NH₃* → NH₂* + H* on Mo(110) precovered with 7.1 F/nm², 1.12 nm² surface supercell by r2SCAN+rVV10//rev-vdW-DF2 (remark: the same calculation in rev-vdW-DF2 missed its lab check on clean surfaces' barriers; the barrier may be too high, as the path starts above the reactants' lowest state; the layer rearranges into a higher form than its reference, and a lower one may exist) → forward activation barrier from the adsorbed reactant 0.95 eV, activation energy of the reverse reaction from the separately adsorbed products 1.45 eV, transition-state destabilization relative to the clean surface, both energies referenced to the gas (positive = less stable) 0.17 eV
the reaction Sc(Me-amd)* → Sc(CH3NC(CH3)NCH2)* + H* on Sc/Si-terminated ScSi(010) (axes c < a < b), Me-amd: N,N'-dimethylacetamidinate by r2SCAN+rVV10//rev-vdW-DF2 (remark: the same calculation in rev-vdW-DF2 missed its lab check; the program warned about an electronic state; the barrier may be too low, as DFT didn't follow the whole path) → forward activation barrier from the adsorbed reactant 1.07 eV
elementary step *NH → *H + *N on the Al-terminated (100) surface of RuAl by optB88-vdW//rev-vdW-DF2 (remark: the same calculation in rev-vdW-DF2 missed its lab check) → forward activation barrier from the adsorbed reactant 1.64 eV
the reaction CHCO* → CHC* + O* on Ru(0001) by optB88-vdW//rev-vdW-DF2 (remark: the same calculation in rev-vdW-DF2 missed its lab check) → forward activation barrier from the adsorbed reactant 1.25 eV
O-O bond scission in adsorbed O₂ to give 2 O* on Ni(111) by optB88-vdW//rev-vdW-DF2 (remark: the same calculation in rev-vdW-DF2 missed its lab check; it probably has a faster way to split) → forward activation barrier from the adsorbed reactant 0.04 eV, E_TS relative to the gas-phase reactant -1.69 eV
the reaction SiBrI3* → SiBrI2* + I* on Si-terminated NbSi2(10-12) by RPBE//rev-vdW-DF2 (remark: it probably has a faster way to split; the reactant is unbound in this method, so this means little) → forward activation barrier from the adsorbed reactant 0.03 eV
the reaction PtCl(CO)* → Pt(CO)* + Cl* on Si-terminated PtSi(011) (axes b < a < c) by RPBE//rev-vdW-DF2 → forward activation barrier from the adsorbed reactant 0.05 eV
the reaction SiH2I* → SiHI* + H* on Si-terminated Mo5Si3(110) by optB88-vdW//rev-vdW-DF2 (remark: the same calculation in rev-vdW-DF2 missed its lab check) → forward activation barrier from the adsorbed reactant 0.72 eV
B-B bond scission in adsorbed B2 to give 2 B* on Rh(111) by RPBE//rev-vdW-DF2 → forward activation barrier from the adsorbed reactant 0.63 eV
Ti(CH₃)(NH₂)Cl₃* → Ti(NH₂)Cl₃* + CH₃* on N/Ti-terminated TiN(100) by optB88-vdW//rev-vdW-DF2 (remark: the same calculation in rev-vdW-DF2 missed its lab check) → forward activation barrier from the adsorbed reactant 1.04 eV
CHCHCHCHC* ⟶ CHCHCHCH* + C* dissociation on the Si-terminated (111) facet of TiSi₂ (C54 phase) by optB88-vdW//rev-vdW-DF2 (remark: the same calculation in rev-vdW-DF2 missed its lab check; the surface itself rearranges) → forward activation barrier from the adsorbed reactant 1.07 eV
reaction SiH4* → SiH3* + H* on Si-terminated CoSi2(111) precovered with 3.6 CO per nm², 1.12 nm² surface supercell by rev-vdW-DF2 (remark: this method missed its lab check on clean surfaces' barriers) → forward activation barrier from the adsorbed reactant 0.68 eV, activation energy of the reverse reaction from the separately adsorbed products 1.15 eV, E_TS relative to the gas-phase reactant 0.40 eV